compound; case; functional; remark; result
w-Al0.67Sc0.33N with 6.25% Hf and 2.08% compensating vacancies on the cation sublattice; zero stress, one Al28Sc16Hf3N48 SQS supercell, coherent switching path through the planar layered-hexagonal structure; PBEsol; "the same calculation in r2SCAN+rVV10 missed its lab check; real films switch at far lower fields"; "E_c,int from the path's maximum slope, forward direction 6.8 MV/cm; E_c,int from the path's maximum slope, backward direction 4.0 MV/cm"
Si(100)-(2×1), with one F on each dimer atom; "etch step (*Si)SiF3 + HF(g) → *SiH + SiF4(g) (HF breaking the last Si-Si back bond; once the site has reacted with 2 F2; Ge in place of one of the site's Si neighbours), 1.18 nm² cell"; transition-state theory on r²SCAN+rVV10; this method missed its lab check on barriers; "log10 of the reaction rate per free site (s⁻¹) from the gas at 1 Torr and 25 °C -14.7; log10 of the reaction rate per free site (s⁻¹) from the gas at 1 Torr and 250 °C -7.5; log10 of the reaction rate per free site (s⁻¹) from the gas at 1 Torr and 600 °C -3.6; log10(k/s⁻¹) from the adsorbed state at 25 °C -10.2; log10(k/s⁻¹) from the adsorbed state at 250 °C -1.1; log10(k/s⁻¹) from the adsorbed state at 600 °C 3.8"
w-Al0.75Sc0.25N with 6.25% Si and 2.08% compensating vacancies on the cation sublattice; (0001) film, biaxial strain ε = -3%, one quasi-random cation arrangement in an Al32Sc12Si3N48 cell; LDA; not checked against measurements; "a 3.098 angstrom; unit-cell edge c 5.088 angstrom"
amorphous 2:3:1 indium-gallium-zinc oxide; "O atom (bonded to 1 In, 2 Ga and 1 Zn; to 1 In, 1 Ga and 1 Zn without the defect; 3.50 Å from the defect) at an O vacancy holding one H (charge +1; as H on metal; the missing O was bonded to 1 In, 2 Ga and 1 Zn; nearest metals Ga at 2.0 Å, Ga at 2.2 Å, Zn at 2.2 Å, In at 2.6 Å and Ga at 2.9 Å)"; r2SCAN; "such values missed their lab check; a learned potential made the glass; includes a lasting rearrangement of the glass; the sign means little, as η is near 1"; "electric quadrupole coupling constant C_Q of the O-17 nucleus -2.68 MHz; quadrupolar asymmetry 0.97"
Ge (Fd-3m) with N on 0.781% of the Ge sites (3.4×10²⁰ cm⁻³); periodic array of neutral dopants, at the undoped r2SCAN lattice, no spin-orbit coupling, conduction band edge taken at L; r2SCAN; not checked against measurements; "VBM energy of the doped crystal relative to the pristine VBM, after alignment at the host cores -0.035 eV; VBM spectral weight 95 %; N-projected weight of the valence-band edge 0.9 %; doping-induced conduction band edge shift (aligned at the host cores) -0.007 eV; spectral weight retained by the conduction band edge 89 %; percentage contribution of nitrogen to the conduction band minimum (CBM) 0.5 %"
c-BAs; phosphorus interstitial, net charge -1 per defect, number density 1 x 10^20/cm^3, scattering by free charge carriers excluded; HSE06 (partly with r²SCAN force constants) + T-matrix and Boltzmann transport; "the same calculation in r2SCAN missed its lab check on dopants that give free carriers; from a small supercell, whose images affect the defect strongly"; "lattice contribution to the thermal conductivity at 200 K 198 W/m·K; lattice contribution to the thermal conductivity at 400 K 112 W/m·K; lattice contribution to the thermal conductivity at 600 K 87.8 W/m·K"
a-InGaZnO4 (cooling rate 3 K/ps); "In atom (with a share of the trapped electrons; neighbours O at 2.14, 2.18 and 2.29 Å; nearest metal In at 2.84 Å; 3.81 Å from the defect) at an O vacancy holding one H (charge -1; as H on metal; the missing O was bonded to 1 In, 1 Ga and 2 Zn; nearest metals Zn at 1.6 Å, Zn at 1.9 Å, Ga at 2.2 Å, In at 2.6 Å and Ga at 3.0 Å)"; HSE06 on r²SCAN geometries; "such values missed their lab check, which had only other elements; a learned potential made the glass; metals trap two of the electrons, and in HSE06 such forms are almost never as stable as charge +1"; "indium-115 quadrupolar coupling C_Q -340 MHz; quadrupolar asymmetry 0.71"
bare cubic TaN(100), distorted; "surface Ta atom (bonded to 5 N, and to C of the adsorbate; 0.7 Å below the adsorbate-free surface's top heavy atom) beside intact adsorbed SiMe3(NHSiMe3), coverage 0.65 per nm²"; PBEsol ΔSCF on r²SCAN+rVV10 geometries; "its lab check passed, but had no case like this; the thin slab distorts; the surface is metastable, as it has a lower form; the slab is probably too thin, so it may be 0.4 eV off; at best metastable, as a reacted form is lower"; binding energy offset of the tantalum 4f7/2 photoemission peak from the substrate's own peak -0.13 eV
amorphous Si3N4 with 4.3 NH2 and 4.3 NH per nm², carrying the product of N-H* + RuCp2 → N-Ru(C5H5)* + CpH; reaction Ru(C5H5)* + H2 → RuH* + CpH, 1.16 nm² supercell, gas pressure 10 Pa; transition-state theory on optB88-vdW//r²SCAN+rVV10; "not checked against measurements; from a constrained structure, not a true saddle; its edge-sharing tetrahedra may be unusually reactive; one patch of a glass that a learned potential made; the reference surface relaxed to a lower form; the slab has a lower form; the surface rearranged as it relaxed; with estimated vibrations"; decadic logarithm of the rate coefficient in s⁻¹ for reaction out of the adsorbed state at 250 °C 5.3
reaction AlH2(Cp)* → AlH(Cp)* + H* on Al/Co-terminated CoAl(110); -; rev-vdW-DF2; this method puts whole depositions too far uphill; ΔE_r (each adsorbed species calculated separately) -0.08 eV
gas-phase dissociation IrCp(CO)(NH3) → Ir(CO)(NH3) + Cp; -; PBE0-D3(BJ)//ωB97X-D3(BJ); not checked against measurements; ΔE_diss(0 K) 2.94 eV
CH3CCHC adsorbed on Ru(10-15); -; rev-vdW-DF2; -; "d(C_ads–Ru_surf), shortest 1.99 angstrom; d_max(C-C) within the adsorbate 1.50 angstrom; C–H bond length in the adsorbate 1.10 angstrom"
NH2/H-terminated AlN(10-10) (one NH2 per surface Al, one H per surface N); "reaction N-AlMe2* + N → N-AlMe(CH2)* + NH (hydrogen abstraction by a radical; following N-H* + AlMe3 → N-AlMe2* + CH4; the grafted Al is bonded to one N and one NH2 of the surface), periodic cell with a 0.93 nm² cross section"; transition-state theory on r²SCAN+rVV10; not checked against measurements; "log10 of the reaction rate per free site (s⁻¹) from the gas phase at 1 Torr and 100 °C -0.8; log10 of the reaction rate per free site (s⁻¹) from the gas phase at 1 Torr and 200 °C 0.5; log10 of the reaction rate per free site (s⁻¹) from the gas phase at 1 Torr and 300 °C 1.3; log10 of the reaction rate per free site (s⁻¹) from the gas phase at 1 Torr and 400 °C 1.9"
bilayer of WSSe (Se-W-S from the bottom) on MoSSe (S-Mo-Se from the bottom) in AbA CbC stacking; site letters run upward, cations lowercase and anions uppercase, layers constrained to equal in-plane lattice constants; rev-vdW-DF2; not checked against measurements; "VBM energy with the top-side vacuum level set to zero -5.979 eV; E_CBM w.r.t. the vacuum above the top surface -4.600 eV"
antipolar Pbca phase of Hf0.5Zr0.5O2 with 12.5% of the cations replaced by Gd, another 6.25% by Ge and 3.12% of the O atoms removed for charge compensation; zero stress, one Hf13Zr13Gd4Ge2O62 special quasirandom structure (SQS); r²SCAN+rVV10; "not checked against measurements; 4f levels left out"; calculated band gap (counting any defect levels) 4.15 eV
amorphous 2:2:1 indium-gallium-zinc oxide; O atom (bonded to 3 Ga at 1.82 to 1.91 Å), quenched sample no. 5, free of defects; r2SCAN; "such values missed their lab check; a learned potential made the glass; the sign means little, as η is near 1"; "electric quadrupole coupling constant C_Q of the O-17 nucleus -2.58 MHz; quadrupolar asymmetry 0.94"